Computed values

AsCdK (space group P6_3/mmc, #194), element: K; r2SCAN, harmonic; one-dimensional root-mean-square displacement of potassium at 298 K from r2SCAN: 0.152 Å